{"compound": "α-cristobalite SiO2(101) with 4.9 single silanols per nm²", "system": "band of the Si-O stretch of O bonded to Hf and Si (one mode per cell) at the reacting site before the step O-Hf(C5H5)(NMe2)(OH)* + H2O → O-Hf(C5H5)(OH)2* + HNMe2 (earlier: HfCp(NMe2)3 binds at O-H and loses NMe2 as HNMe2, then H2O replaces the grafted group's NMe2 with OH, releasing HNMe2), 1.6 nm² cell", "method": "r2SCAN+rVV10", "remark": "such values missed their lab check in r2SCAN+rVV10", "harmonic wavenumber [1/cm]": 1028, "harmonic wavenumber with deuterium substituted for hydrogen [1/cm]": 1025}
{"compound": "Si(001)-(2×1) slab with the remaining surface sites passivated by hydrogen", "system": "band of the rock of SiH3 bonded to Si (2 modes per cell) at the reacting site after the step SiH3CH3(g) → SiH3* + CH3* (at the two atoms of one dimer (bare Si and bare Si)), 2.4 nm² cell", "method": "PBEsol", "remark": "the product may have lower forms", "intensity-weighted mean harmonic frequency [1/cm]": 487}